| crystal | space group | system | functional | result | measured |
|---|---|---|---|---|---|
| FeNi4In5 | #123 | - | SevenNet-l3i5 (machine-learned potential) | E_f -0.02 eV per atom | - |
| ordered Hg0.75Zn0.25S0.25Te0.75 | #160 | - | MACE-MPA-0 (machine-learned potential) | bulk modulus B 39 GPa | - |
| ordered Al0.5In0.5 | #38 | - | HSE | computed E_gap 0.00 eV | - |
| cubic sodium tantalum oxide | #221 | - | evGW0@r2SCAN | computed minimum direct band gap 4.959 eV | NaTaO3 (orthorhombic perovskite, Pnma): band gap = 4.0 eV |
| Ti3InN | #221 | +2% biaxial strain in the (001) plane, other dimensions held | GGA-PBEsol | computed E_gap 0.00 eV | - |
| W3GaC2 | #194 | -0.8% biaxial strain in the (0001) plane | PET-MAD-S 1.6 (machine-learned potential) | atomic volume 12.2 Å³/atom | - |
| TaTi2C | Cmmm | - | PBEsol+DMFT | largest long-lived d-shell local moment in the paramagnetic state 0.100 μB; maximum equal-time d-shell moment 1.583 μB; quasiparticle mass renormalization 1.108 | - |
| Y3Ni2MnAl3 | #189 | - | PBEsol+SOC | density of electronic states g(E) within roughly 0.2 eV on either side of the Fermi level 0.748 states/eV per atom; maximum local spin moment 2.559 μB; max. abs. orbital moment on a single atom 0.017 μB | - |
| MgLa2 | #139 | - | r²SCAN | density of electronic states g(E) within roughly 0.2 eV on either side of the Fermi level 1.187 states/eV per atom; mean Fermi speed 3.379 10⁵ m/s | - |
| Ca2TiS2Se2 | #139 | - | r²SCAN | computed E_gap 0.00 eV | - |
| As2SSe2 | C2/m | at 0.5 GPa | r2SCAN+D3(BJ) | harmonic mean of the directional hole effective masses 0.439 m₀ | - |
| HfTi7O16 | P1 | +2% uniaxial strain along [001], other dimensions held | r²SCAN | effective mass of electrons 2.00 m₀ | - |